DFT results

r2SCAN meta-GGA run on BaPt2GeBi in P21/m finished: number of 4p electrons per germanium atom in filled states = 3.0, Ge 4p-band center vs. EF (occupied states) = -3.66 eV, number of 6s electrons per bismuth atom in filled states = 1.8, Bi 6s-band center vs. EF (occupied states) = -11.10 eV, number of 6p electrons per bismuth atom in filled states = 3.4, Bi 6p-band center vs. EF (occupied states) = -3.31 eV
r2SCAN meta-GGA run on La8O5N3 in R-3m finished: number of 5d electrons per lanthanum atom in filled states = 1.6, La 5d-band center vs. EF (occupied states) = -3.04 eV, number of 4f electrons per lanthanum atom in filled states = 0.2, La 4f-band center vs. EF (occupied states) = -2.94 eV, number of 2p electrons per oxygen atom in filled states = 4.8, O 2p-band center vs. EF (occupied states) = -5.04 eV
r2SCAN meta-GGA run on LiCeOTe in P4/nmm finished: number of 5d electrons per cerium atom in filled states = 1.3, cerium 5d band centre (filled states only, valence band top at zero) = -4.64 eV, number of 4f electrons per cerium atom in filled states = 1.2, cerium 4f band centre (filled states only, valence band top at zero) = -0.40 eV, number of 2p electrons per oxygen atom in filled states = 4.7, oxygen 2p band centre (filled states only, valence band top at zero) = -4.61 eV
r2SCAN meta-GGA run on Hf2ZrAu4Sn4 in I-42m finished: number of 5s electrons per tin atom in filled states = 1.5, tin 5s band centre (filled states only, valence band top at zero) = -7.61 eV, number of 5p electrons per tin atom in filled states = 3.1, tin 5p band centre (filled states only, valence band top at zero) = -2.77 eV
r²SCAN+U run on Fe10O11F9 in P1 finished: number of 3d electrons per iron atom in filled states = 5.6, iron 3d band centre (filled states only, valence band top at zero) = -5.78 eV, number of 2p electrons per oxygen atom in filled states = 5.1, oxygen 2p band centre (filled states only, valence band top at zero) = -2.65 eV, number of 2p electrons per fluorine atom in filled states = 5.7, fluorine 2p band centre (filled states only, valence band top at zero) = -4.51 eV
r2SCAN meta-GGA run on La2Pt4AgAs3 in P-4m2 finished: number of 5d electrons per lanthanum atom in filled states = 2.1, La 5d-band center vs. EF (occupied states) = -2.96 eV, number of 4f electrons per lanthanum atom in filled states = 0.2, La 4f-band center vs. EF (occupied states) = -2.13 eV, number of 5d electrons per platinum atom in filled states = 8.9, Pt 5d-band center vs. EF (occupied states) = -3.56 eV
r2SCAN meta-GGA run on filled skutterudite CeFe4P12 in Im-3 finished: number of 3p electrons per phosphorus atom in filled states = 3.4, phosphorus 3p band centre (filled states only, valence band top at zero) = -4.13 eV
r2SCAN meta-GGA run on Cu4InGe in F-43m finished: number of 4s electrons per germanium atom in filled states = 1.7, Ge 4s-band center vs. EF (occupied states) = -7.75 eV, number of 4p electrons per germanium atom in filled states = 2.9, Ge 4p-band center vs. EF (occupied states) = -3.94 eV
r2SCAN meta-GGA run on Rb2AgPdF6 in Fm-3m finished: number of 2p electrons per fluorine atom in filled states = 5.7, F 2p-band center vs. EF (occupied states) = -4.52 eV
r2SCAN meta-GGA run on Ca2TiSnSi2O10 in P-1 finished: number of 3d electrons per titanium atom in filled states = 1.9, titanium 3d band centre (filled states only, valence band top at zero) = -2.93 eV, number of 5s electrons per tin atom in filled states = 0.6, tin 5s band centre (filled states only, valence band top at zero) = -6.68 eV, number of 5p electrons per tin atom in filled states = 0.9, tin 5p band centre (filled states only, valence band top at zero) = -4.11 eV
r2SCAN meta-GGA run on Mn2IrS4 in P4122 finished: number of 3d electrons per manganese atom in filled states = 5.3, manganese 3d band centre (filled states only, valence band top at zero) = -3.18 eV, number of 5d electrons per iridium atom in filled states = 7.5, iridium 5d band centre (filled states only, valence band top at zero) = -2.89 eV, number of 3p electrons per sulfur atom in filled states = 4.7, sulfur 3p band centre (filled states only, valence band top at zero) = -3.85 eV
r2SCAN meta-GGA run on ZrCuAgZn in F-43m finished: number of 3d electrons per zinc atom in filled states = 9.9, Zn 3d-band center vs. EF (occupied states) = -7.55 eV
r2SCAN meta-GGA run on CsHgHF6 in Cm finished: number of 2p electrons per fluorine atom in filled states = 5.6, fluorine 2p band centre (filled states only, valence band top at zero) = -2.37 eV
r2SCAN meta-GGA run on Sr2RhPd3Sn4 in P-4m2 finished: number of 5p electrons per tin atom in filled states = 2.9, Sn 5p-band center vs. EF (occupied states) = -2.84 eV
r²SCAN+rVV10 run on Cs4EuSn3Se9 in R3 finished: number of 5p electrons per cesium atom in filled states = 6.0, cesium 5p band centre (filled states only, valence band top at zero) = -9.78 eV, number of 5d electrons per europium atom in filled states = 1.3, number of 4f electrons per europium atom in filled states = 6.9, europium 4f band centre (filled states only, valence band top at zero) = -0.07 eV, number of 5s electrons per tin atom in filled states = 1.3
r2SCAN meta-GGA run on horváthite-(Y) (NaY(CO3)F2) finished: number of 2p electrons per fluorine atom in filled states = 5.6, fluorine 2p band centre (filled states only, valence band top at zero) = -3.15 eV
r2SCAN meta-GGA run on LaRu2Sn2 in I4/mmm finished: number of 5s electrons per tin atom in filled states = 1.3, Sn 5s-band center vs. EF (occupied states) = -7.89 eV, number of 5p electrons per tin atom in filled states = 2.7, Sn 5p-band center vs. EF (occupied states) = -2.90 eV
r²SCAN+U run on Ba2CaMnV2F14 in C2/c finished: number of 2p electrons per fluorine atom in filled states = 5.7, fluorine 2p band centre (filled states only, valence band top at zero) = -4.67 eV
r2SCAN meta-GGA run on Eu6AsO12 in R-3 finished: number of 5d electrons per europium atom in filled states = 1.2, Eu 5d-band center vs. EF (occupied states) = -2.91 eV, number of 4f electrons per europium atom in filled states = 6.2, Eu 4f-band center vs. EF (occupied states) = -1.05 eV, number of 4s electrons per arsenic atom in filled states = 0.7, As 4s-band center vs. EF (occupied states) = -9.04 eV
r2SCAN meta-GGA run on Pd8Al2Se in C2/m finished: number of 4d electrons per palladium atom in filled states = 9.3, Pd 4d-band center vs. EF (occupied states) = -2.91 eV, number of 3p electrons per aluminum atom in filled states = 2.0, Al 3p-band center vs. EF (occupied states) = -3.89 eV, number of 4p electrons per selenium atom in filled states = 4.2, Se 4p-band center vs. EF (occupied states) = -5.56 eV
r²SCAN+rVV10 run on InHfS2 in P3m1 finished: number of 5s electrons per indium atom in filled states = 1.5, In 5s-band center vs. EF (occupied states) = -4.31 eV, number of 5p electrons per indium atom in filled states = 1.4, number of 5d electrons per hafnium atom in filled states = 2.8, number of 3p electrons per sulfur atom in filled states = 4.6, S 3p-band center vs. EF (occupied states) = -4.32 eV
r²SCAN+rVV10 run on C2H6Cd3I6N2O2 in Pnnm finished: number of 4d electrons per cadmium atom in filled states = 10, cadmium 4d band centre (filled states only, valence band top at zero) = -7.74 eV, number of 2p electrons per carbon atom in filled states = 2.1, carbon 2p band centre (filled states only, valence band top at zero) = -6.79 eV, number of 2p electrons per oxygen atom in filled states = 4.8, oxygen 2p band centre (filled states only, valence band top at zero) = -4.18 eV
r2SCAN meta-GGA run on InGa3Sn2 in Cmmm finished: number of 5s electrons per indium atom in filled states = 1.2, In 5s-band center vs. EF (occupied states) = -4.56 eV, number of 5p electrons per indium atom in filled states = 1.7, In 5p-band center vs. EF (occupied states) = -4.32 eV, number of 4s electrons per gallium atom in filled states = 1.4, Ga 4s-band center vs. EF (occupied states) = -5.00 eV
r2SCAN meta-GGA run on ScRhZn11 in C2/m finished: number of 3d electrons per scandium atom in filled states = 2.2, Sc 3d-band center vs. EF (occupied states) = -1.61 eV, number of 4d electrons per rhodium atom in filled states = 8.8, Rh 4d-band center vs. EF (occupied states) = -2.62 eV, number of 3d electrons per zinc atom in filled states = 10, Zn 3d-band center vs. EF (occupied states) = -7.68 eV